Computed values

Q: What does LDA give for P substituting for Te (next to 2 Cd and 2 Zn) in Cd3Zn2SeTe4 [F222] (1 in 12) (remark: doubtful: it includes the strain energy of another functional's geometry)?
A: The substitution energy is 1.26 eV.

Task: estimate the r2SCAN result for Mg2SeS [Fmm2].
Answer: bulk modulus B 40 GPa